Calculated properties

- Fe2Si8As3P5 (space group P1), P1 order with 42% unlike pairs: LAK (remark: doubtful: it includes the strain energy of another functional's geometry) total energy with respect to the P1 configuration with 58% unlike-atom pairs -0.436 meV/atom